Calculated properties

GW (G0W0 from PBE) gives monoclinic Ba3Sc2Bi4 [C2/m, #12] (biaxial ε_∥ = -1.5%, (100) plane) a computed energy band gap of 1.0 eV. MACE-MPA-0 (machine-learned potential) predicts that orthorhombic RuCo3Ni [Imm2, #44] has a formation energy of 0.1 eV per atom. PBEsol predicts that hexagonal CaPdO3 [P63/mmc, #194] (at p = 8 GPa) has an atomic volume of 12 A^3/atom. PBEsol+D3(BJ) predicts that rhombohedral MgHg3S2Se2 [R3m, #160] has a Voigt–Reuss–Hill shear modulus of 10.03 GPa, a modulus of elasticity (Hill average) of 28.50 GPa, a c11 of 78.98 GPa, a c12 of 53.87 GPa, a c13 of 47.92 GPa and a c33 of 81.83 GPa. MACE-MPA-0 (machine-learned potential) predicts that monoclinic CrPd2Cu6 [C2/m, #12] has a compression modulus of 136 GPa. rVV10 gives rhombohedral Cu2Se3 [R-3m, #166] a DOS within ~0.2 eV of E_F of 0.613 states/eV per atom. PBEsol+DMFT predicts that tetragonal Co2PtNi [P4/mmm, #123] ((001) biaxial strain, ε_∥ = -2.4%, ε_⊥ = 0) has a maximum PM-phase persistent d-shell moment of 1.007 Bohr magnetons, a highest instantaneous on-site magnetic moment of the d electrons of 1.678 Bohr magnetons and a mass enhancement factor of 2.463. HSE06 gives trigonal Zr6Ge2N [P-31m, #162] (biaxial ε_∥ = +2%, (11-20) plane) a computed energy band gap of 0.0 eV. HSE06 gives orthorhombic Cs2ZnSi [Cmcm, #63] a computed energy band gap of 1.0 eV. HSE06 gives trigonal HfZrCu2Ga2 [P-3m1, #164] (remark: doubtful: it includes the strain energy of another functional's geometry) an energy relative to the P-6m2 ordering with 50% unlike pairs of -2.729 meV per atom. r2SCAN predicts that SrCaPd2CuGe3 [P1] (+1% uniaxial strain along [001]) has a computed energy band gap of 0.0 eV. optB88-vdW predicts that IrPtNiSi3 [Pmm2] (remark: doubtful: it includes the strain energy of another functional's geometry) has a formation energy of -0.3 eV per atom. PET-OMat-S (machine-learned potential) predicts that tetragonal IrPd2 [I4/mmm, #139] (keeping the CoPd2 lattice) has a Voigt–Reuss–Hill shear modulus of 106.0 GPa, a modulus of elasticity (Hill average) of 284.7 GPa, a c11 of 439.7 GPa, a c12 of 195.2 GPa, a c13 of 266.2 GPa and a c33 of 371.8 GPa. HSE06 predicts that monoclinic LiLu2NbO6 [P21/c, #14] (biaxial ε_∥ = -1.6%, (010) plane) has a computed lowest direct bandgap of 5.292 eV, an E_strain of 3.130 meV per atom and an average in-plane normal stress (+ tensile, − compressive) of -2.704 GPa. PBEsol predicts that rhombohedral ScTi2AsO6 [R3, #146] has a net magnetic moment μ of 0.2 Bohr magnetons per atom. mBJ gives KAlSiO4 [I-4] (-1% biaxial strain in the (001) plane) a 50th-percentile optical transition energy of 16.78 eV. HSE06 predicts that tetragonal Co3Ni2 [P4/mmm, #123] has a DOS within ~0.2 eV of E_F of 0.405 states/eV per atom, an electron spin polarization in an energy window around E_F of -49.95 % and a maximum site-projected spin moment of 2.119 Bohr magnetons. LDA gives monoclinic Sc4As2SbSe [P2/m, #10] a DOS within ~0.2 eV of E_F of 0.317 states/eV per atom. HSE06 gives triclinic Zn2SnGeAsSb3 [P1, #1] (at p = 1 GPa) (remark: doubtful) a computed lowest direct bandgap of 0.606 eV. HSE03 gives tetragonal Hf2Pd3Ag [P4mm, #99] a computed energy band gap of 0.0 eV. GLLB-SC predicts that orthorhombic V2MoO8 [Cmm2, #35] (uniaxial [100] strain of +1.5%, laterally clamped) has an average electron effective mass of 1.10 m0. r2SCAN gives tetragonal MgSn5O6 [P4mm, #99] (biaxial ε_∥ = -2%, (001) plane) (remark: doubtful: the gap is so narrow that the bands may be inverted) a directionally averaged hole effective mass (harmonic mean) of 1.083 m0. r2SCAN predicts that tetragonal Pb2ZnGe2O7 [P-421m, #113] has a formation energy of -1.7 eV per atom. HSE06+BSE predicts that Li6PO5Cl [F-43m] has a ground-state direct-exciton binding energy of 1.035 eV, an E_X (lowest bright state) of 6.289 eV, an absorption edge at α = 10 μm⁻¹ of 6.073 eV, an optical reflectance for 589 nm light of 7.238 % and a refractive index n (λ = 589 nm) of 1.736. HSE06 gives trigonal Pt2Co3Si4 [P3m1, #156] a DOS within ~0.2 eV of E_F of 0.409 states/eV per atom. PET-OMat-S (machine-learned potential) predicts that orthorhombic In6AsSb5 [Pmm2, #25] has a Voigt–Reuss–Hill shear modulus of 18.54 GPa, a modulus of elasticity (Hill average) of 48.15 GPa, a ν (Hill average) of 0.298, a theoretical Vickers hardness (H_v, empirical model) of 2.800 GPa, an isotropic aggregate V_P of 3.464 km s⁻¹ and a speed of sound (shear waves, polycrystal) of 1.857 km s⁻¹. revTPSS gives HfVSb [I4/mmm] (+0.5% biaxial strain in the (110) plane) a computed energy band gap of 0.0 eV. SevenNet-l3i5+D3(BJ) (machine-learned potential) gives C4Cl3CoO4Ge [R3] (remark: without LO-TO splitting) a highest Γ-point phonon frequency of 2107 cm^-1. r2SCANh predicts that triclinic C10H6S2 [P-1, #2] (at p = 0.5 GPa) has a computed lowest direct bandgap of 3.276 eV. rVV10 gives triclinic C6H7BrO3 [P1, #1] a formation energy of -0.3 eV per atom. PBEsol predicts that orthorhombic Co5Pd2 [Immm, #71] (without spin polarization) has an a-axis length of 2.536 Å, a b-axis lattice constant of 3.382 Å, a c-axis lattice parameter of 18.47 Å, a mass density of 10.64 g/cm³ and a mean nearest-neighbour (NN) spacing of 2.405 Å. r2SCAN gives trigonal Hg3Cd5S7Se [P3m1, #156] an average electron effective mass of 0.08 m0.